Computed values

PBEsol run on MnKP (space group P4/nmm, tetragonal), Rb incorporated on the K sublattice, 25% Rb-doped, under -1.5% (001) epitaxial strain (remark: not the ground state) finished: density of states within about 0.4 eV of the Fermi level = 0.711 states/eV per atom, spin polarisation near the Fermi level = -36.05 %, net spin moment of the cell = 6.316 μB, largest spin moment on one atom = 1.597 μB
LDA run on CN6Ti7 (space group R-3m), point defect O_N (site 2 of 3), 5.56% O doping finished: density of states within about 0.4 eV of the Fermi level = 0.379 states/eV per atom
r²SCAN run on TaW2 (space group Fmmm) finished: density of states within about 0.4 eV of the Fermi level = 0.464 states/eV per atom
LDA run on CoSiTi (space group P31m), point defect Bi_Si (next to 3 Co and 6 Ti), on 1 of 9 sublattice sites finished: density of states within about 0.4 eV of the Fermi level = 0.790 states/eV per atom
LDA run on ordered Ta0.5Nb0.5Te2 (space group P-6m2), neutral point defect V_Te (next to 3 Ta), supercell of 24 atoms (remark: doubtful) finished: density of states within about 0.4 eV of the Fermi level = 0.753 states/eV per atom
r2SCAN+D3(BJ)-ATM run on CNZr3 (space group R-3) finished: density of states within about 0.4 eV of the Fermi level = 0.573 states/eV per atom
rSCAN run on Mo2ReS8W (space group Imm2), point defect N_S (site 4 of 4), 12.5% N doping finished: density of states within about 0.4 eV of the Fermi level = 0.091 states/eV per atom
r²SCAN run on Pt2Si2Th (space group P4/nmm) finished: density of states within about 0.4 eV of the Fermi level = 0.349 states/eV per atom
optB86b-vdW run on YCo2Ge2 (space group I4/mmm), Si substituting for Ge, 1 in 10 finished: density of states within about 0.4 eV of the Fermi level = 0.663 states/eV per atom
PBE run on A15 Ta3Ge (space group Pm-3n), neutral Ge vacancy, 32-atom cell finished: density of states within about 0.4 eV of the Fermi level = 1.005 states/eV per atom
LDA run on Al3AuHf2 (space group R-3m), neutral point defect V_Al, supercell of 24 atoms finished: density of states within about 0.4 eV of the Fermi level = 0.771 states/eV per atom
r²SCAN run on cubic Laves phase Al2Sc, point defect Mg_Sc, on 1 of 8 sublattice sites finished: density of states within about 0.4 eV of the Fermi level = 0.465 states/eV per atom
PBE run on diamond-cubic Ge finished: density of states within about 0.4 eV of the Fermi level = 0.048 states/eV per atom, shear modulus (Hill average) = 44.31 GPa, Young's modulus (Hill average) = 106.4 GPa, elastic constant C11 = 103.6 GPa, elastic constant C12 = 37.09 GPa, elastic constant C44 = 53.71 GPa; vs observed: shear modulus = 56.4 GPa (isotropic-solid value), Young's modulus = 138 GPa, C11 = 128.9 GPa (single crystal, 298 K), C12 = 48.3 GPa (single crystal, 298 K), C44 = 68.3 GPa (single crystal, 300 K)
PBE run on B3CoMo3 (space group Cmcm) finished: density of states within about 0.4 eV of the Fermi level = 0.470 states/eV per atom
r²SCAN run on Al4Co2CuIr (space group R-3m), point defect Ag_Cu, on 1 of 4 sublattice sites (remark: doubtful) finished: density of states within about 0.4 eV of the Fermi level = 0.458 states/eV per atom
r²SCAN run on ClCs2PTi (space group P-6m2), point defect Se_P, on 1 of 7 sublattice sites finished: density of states within about 0.4 eV of the Fermi level = 0.502 states/eV per atom, spin polarisation near the Fermi level = 73.51 %, net spin moment of the cell = 14.14 μB, largest spin moment on one atom = 1.511 μB
LDA run on Hg6ScZr (space group P-6m2) finished: density of states within about 0.4 eV of the Fermi level = 0.548 states/eV per atom
PBEsol run on C15 HfW2 (space group Fd-3m) finished: density of states within about 0.4 eV of the Fermi level = 0.454 states/eV per atom
PBEsol run on FePd5 (space group Cm) (remark: doubtful) finished: density of states within about 0.4 eV of the Fermi level = 1.031 states/eV per atom, spin polarisation near the Fermi level = -33.59 %
PBEsol run on Ag3Li3Sn2 (space group Pmm2), point defect Bi_Sn (site 1 of 2), on 1 of 8 sublattice sites finished: density of states within about 0.4 eV of the Fermi level = 0.268 states/eV per atom
r²SCAN run on lautite (AsCuS), point defect Te_S, on 1 of 8 sublattice sites finished: density of states within about 0.4 eV of the Fermi level = 0.090 states/eV per atom
r²SCAN run on C15 Laves phase TaV2, neutral point defect Vac_V, supercell of 24 atoms (remark: doubtful) finished: density of states within about 0.4 eV of the Fermi level = 0.984 states/eV per atom
PBE run on Al5TaTi2 (space group P4/mmm), point defect W_Ta, on 1 of 4 sublattice sites finished: density of states within about 0.4 eV of the Fermi level = 0.505 states/eV per atom
PBEsol run on NNbTa (space group P3m1), neutral point defect V_N, supercell of 27 atoms finished: density of states within about 0.4 eV of the Fermi level = 0.491 states/eV per atom